DFT results

orthorhombic InAl3AsSb3 (Amm2) | r2SCAN+D3(BJ) | average volume per atom: 28.7 Å3/atom
rhombohedral PtCoO2 (R-3m), +2.4% biaxial strain in the (0001) plane | PET-MAD-S 1.6 (machine-learned potential) | average volume per atom: 10.6 Å3/atom